Within r2SCAN, Na3Fe2IrAs3 [Pmmn] is found to have a net moment of 0.00 μB/atom.
Within r2SCAN, V4Si [Pmn2_1] is found to have a net moment of 0.00 μB/atom.
ordered Hg0.5Zn0.5As [P4_2/m] was studied in r2SCAN, where its energy of formation equals -0.04 eV/atom.
MoFeO4F [C2/c] was studied in r2SCAN, where its net moment equals 0.00 μB/atom.
The (001) surface of Si3B10C [Cm] was studied in r2SCAN (remark: may be polar), where its surface energy equals 2.22 J/m2.
Within r2SCAN, Cr3S4 [Fd-3m] is found to have a density of 3.70 g/cm³, an energy above competing phases of 25 meV/atom, a cohesive energy of 4.17 eV/atom and a states at Fermi level of 0.34 per eV per atom. Measurements on Cr3S4 (C2/m) find a density of 4.16 g/cm³.
CuNb2Te4 [Pm] was studied in r2SCAN, where its bulk modulus equals 61 GPa.
Within r²SCAN+U, ZnMn4O5 [I-4] is found to have a shear modulus of 28 GPa and a Young's modulus of 79 GPa.